- osmium(0001) on a tungsten carbide-structured molybdenum monocarbide (101̄1) substrate: r²SCAN+rVV10 ideal work of separation 4.54 J/m², Wad (capped at 2γ_metal) 4.54 J/m², Young contact angle θY 75.7 degrees, film–substrate separation 2.17 Å